Computed values

Compound & System & Functional & Remark & Infrared band strength per cell for out-of-plane polarisation [km/mol] \\
\hline
low-cristobalite SiO$_{2}$(101) (single-silanol coverage: 4.9 nm⁻²) & band of the Si-O stretch of OH bonded to Hf and Si (one mode per cell) at the reacting site after the step Hf-O-H* + HfCl4 → Hf-O-HfCl3* + HCl (earlier: HfCl4 binds at O-H and loses Cl as HCl, then H2O replaces the grafted group's Cl with OH, releasing HCl (three times)), 1.6 nm² per periodic cell & GGA-PBEsol & not checked against measurements; the product may have lower forms; less sure, as it couples to atoms that were held & 0.9 \\
amorphous InGaZnO$_{4}$ surface carrying 6.9 × 10¹⁴ OH/cm² & band of the wag of SiH2 bonded to two O (mixed with the antisymmetric Si-O stretch of O bonded to Ga and Si; one mode per cell) at the reacting site after the step O-H* + O-SiH2(NEt2)* → (O)2SiH2* + HNEt2 (earlier: SiH2(NEt2)2 binds at O-H and loses NEt2 as HNEt2), 1.2 nm² per periodic cell & GGA-PBEsol & not checked against measurements; one small patch, and a learned potential made the glass; the product may have lower forms & 0.1 \\
GaN(10$\bar{1}$0) passivated with one NH$_{2}$ group on every outermost Ga and one H atom on every outermost N & band of the Si-N stretch of NH bonded to Ga and Si (mixed with the skeletal bend at Si bonded to three C and N; one mode per cell) at the reacting site after the step N-H* + SiMe3(NMe2) → N-SiMe3* + HNMe2, 1.0 nm² per periodic cell & rev-vdW-DF2 & not checked against measurements; the product may have lower forms & 100 \\
β-phase Si$_{3}$N$_{4}$ (0001) surface with areal densities of 6.0 NH$_{2}$/nm² and 6.0 NH/nm² & band of the antisymmetric N-C stretch of CH3 bonded to N (2 modes per cell) at the reacting site after the step N-H* + SiMe2(NMe2)2 → N-SiMe(NMe2)2* + CH4, 1.5 nm² per periodic cell & r2SCAN+rVV10 & not checked against measurements; the product may have lower forms & 22 \\
Si(100)-(2×1) with the dangling bond of each dimer atom saturated by H & band of the symmetric N-C stretch of CH3 bonded to N (2 modes per cell) at the reacting site after the step Si-H* + HfCp(NMe2)3 → Si-Hf(C5H5)(NMe2)2* + HNMe2, 1.2 nm² per periodic cell & r2SCAN+rVV10 & not checked against measurements; the product may have lower forms & 4.9 \\
hydroxylated monoclinic HfO2(-111), with 2.3 terminal OH and 2.3 bridging OH per nm² & band of the O-Si stretch of SiH bonded to Hf and two O (one mode per cell) at the reacting site after the step O-H* + SiH3(NSi2H6) → O-SiH3* + disilazane, 1.3 nm² cell & r2SCAN+rVV10 & not checked against measurements; the product may have lower forms & 37 \\
clean Mo(110) & band of the Mo-C stretch of C bonded to three Mo and O (one mode per cell) at the reacting site after the step Ru(dmbd)(CO)3 → Ru(dmbd)(CO)2* + CO* (dmbd = 2,3-dimethylbutadiene), 1.1 nm² per periodic cell & GGA-PBEsol & not checked against measurements; the product may have lower forms & 0.5 \\
clean Ru(0001) & band of the rock of CH3 bonded to N (the 2nd highest in wavenumber of 3 such; one mode per cell) at the reacting site after the step SiMe3* → SiMe2* + Me* (earlier: SiMe3(NMe2) dissociates at its bond to NMe2), 1.0 nm² per periodic cell & rev-vdW-DF2 & not checked against measurements; the product may have lower forms & 0.0 \\